DFT results

F on O's site in amorphous Ga-Zn oxide (Ga:Zn = 1:2), at an O site originally bonded to Ga at 1.86 Å, Ga at 1.88 Å, Zn at 1.96 Å | HSE06 (relaxed in HSE06) (remark: a learned potential made the glass; not checked against measurements; one site in one model) | O-vacancy filling reaction energy vs. ½F₂ (q_empty = 0, q_filled = +1, EF at CBM, favorable below zero): -4.22 eV | O-vacancy filling reaction energy vs. ½F₂ (q_empty = +2, q_filled = +1, EF at CBM, favorable below zero): -5.31 eV